Computed values

HfSn₃SSe₇ (space group Cm, No. 8), [010] axis strained uniaxially by -0.5% | r2SCAN+rVV10 | energy relative to the unstrained structure: 0.227 meV/atom | stress along the uniaxial loading direction (positive for tension): -0.571 GPa
CaPdPO6 (space group P312), -3.6% biaxial strain in the (0001) plane | r2SCAN+rVV10 | energy relative to the unstrained structure: 36.02 meV/atom | mean in-plane stress (negative in compression): -14.21 GPa
Al₆Ag₆WMoTi₂ (space group Fmmm, No. 69), [010] axis strained uniaxially by +1.2% | PET-OMAD-S (machine-learned potential) | energy relative to the unstrained structure: 0.605 meV/atom | stress along the uniaxial loading direction (positive for tension): 1.118 GPa
TaMo7 (space group P4/mmm), -2.4% uniaxial strain along [110], other dimensions held | r2SCAN meta-GGA | energy relative to the unstrained structure: 14.93 meV/atom | stress along the uniaxial loading direction (positive for tension): -12.46 GPa
Si₂CGe (space group Pmc2₁, No. 26), biaxially strained by -1.5% in the (100) plane, cell otherwise fixed | CHGNet 0.3.0 (machine-learned potential) (remark: doubtful: it relaxed to a cell whose proportions differ from the given one's by over 8%) | energy relative to the unstrained structure: 7.539 meV/atom | mean in-plane stress (negative in compression): -5.746 GPa
2H-CuScO₂, sheared by +4.5% between the [11-20] and [1-100] axes | r2SCAN meta-GGA | energy relative to the unstrained structure: 6.136 meV/atom | shear stress τ: 3.379 GPa
tetragonal BaTiO3 (space group P4mm), -2.4% uniaxial strain along [110] | vdW-DF-C09 | energy relative to the unstrained structure: 7.057 meV/atom | stress along the uniaxial loading direction (positive for tension): -7.325 GPa
Ru₂LaSrGe₂ (space group P4mm, No. 99), sheared by +4.5% between the [100] and [001] axes | MACE-MPA-0 (machine-learned potential) | energy relative to the unstrained structure: 3.808 meV/atom | shear stress τ: 1.167 GPa
ZrHfO₄ (space group I4₁/a, No. 88), biaxial ε∥ = -0.5%, (001) plane | DFT (PBEsol) | energy relative to the unstrained structure: 1.163 meV/atom | mean in-plane stress (negative in compression): -3.010 GPa
Sb₂SSeTe (space group C2/m, No. 12), biaxial ε∥ = -2%, (100) plane | PBEsol+D3 | energy relative to the unstrained structure: 6.213 meV/atom | mean in-plane stress (negative in compression): -1.925 GPa
AlPt₂Pd₂ (space group I4/mmm, No. 139), [100] axis strained uniaxially by +3% | DFT (PBEsol) (remark: doubtful) | energy relative to the unstrained structure: 4.425 meV/atom
Al₆OsReU₄ (space group P-3m1, No. 164), [0001] axis strained uniaxially by +4.5% | r2SCAN meta-GGA (remark: doubtful) | energy relative to the unstrained structure: 20.31 meV/atom | stress along the uniaxial loading direction (positive for tension): 7.631 GPa